DFT results

scalar-relativistic r2SCAN gives a two-atom system of uncharged Te and Ta in free space (lowest of the calculated electronic states) an energy of the highest occupied orbital at an internuclear distance of 1.5 Å of -4.44 eV, an energy of the highest occupied orbital at an internuclear distance of 1.6 Å of -4.43 eV, an energy of the highest occupied orbital at an internuclear distance of 1.8 Å of -4.13 eV, an energy of the highest occupied orbital at an internuclear distance of 2 Å of -4.16 eV and an energy of the highest occupied orbital at an internuclear distance of 2.2 Å of -4.36 eV. r²SCAN predicts that an In atom (bonded to 5 O; to 4 O without the defect; 3.33 Å from the defect) at an O vacancy holding one H (charge -1; as H on metal; the missing O was bonded to 1 In, 1 Ga and 1 Zn; nearest metals Ga at 1.6 Å, In at 2.2 Å, Zn at 2.9 Å, In at 3.3 Å and In at 3.5 Å) in amorphous oxide with a metal composition of In:Ga:Zn = 5:1:6 (remark: not checked against measurements; a learned potential made the glass; it may ionize in a larger cell; metals trap two of the electrons, and in HSE06 such forms are almost never as stable as charge +1; without the cell's charged background, about 0.2 eV higher per unit of positive charge; with the core hole its sign may differ) has an initial-state In 1s core-level shift (CLS) from the mean In binding energy in the defect-free film of 0.18 eV and a defect-induced initial-state shift in the In 1s binding energy of the same atom of -0.28 eV. rev-vdW-DF2 predicts that Ti(CH3CH(CH2)CH3)F3 adsorbed on Al-terminated γ-TiAl(110) has a nearest-neighbor distance from adsorbate Ti to surface Ti of 2.70 Å, a shortest Ti–Al bond length between adsorbate and surface of 2.75 Å, a shortest C–Al bond length between adsorbate and surface of 2.29 Å, a shortest F–Al bond length between adsorbate and surface of 1.85 Å, a maximum Ti-C bond length within the adsorbate of 2.64 Å and a r_max(C–C), adsorbate-internal bonds of 1.54 Å. LAK on r2SCAN geometries gives a Ga atom (neighbours O at 1.87, 1.91, 1.95 and 2.01 Å; nearest metal Ga at 2.81 Å; 1.75 Å from the defect) with the most spin in its sphere at an O vacancy (charge +1; the missing O was bonded to 3 Ga; nearest metals Ga at 1.8 Å, Ga at 1.9 Å, Ga at 2.7 Å, Ga at 3.4 Å and Zn at 3.4 Å) in a-Ga-Zn-O (cation ratio Ga:Zn = 2:1) (remark: not checked against measurements; a learned potential made the glass; the isotropic part lacks core polarization; this form is never the stable one in HSE06) a ⁶⁹Ga isotropic hyperfine coupling constant of 1339 MHz, a principal value of A(⁶⁹Ga) with the smallest magnitude of 1294 MHz, a principal ⁶⁹Ga hyperfine coupling constant of intermediate magnitude of 1296 MHz and a ⁶⁹Ga hyperfine tensor eigenvalue of greatest magnitude of 1428 MHz.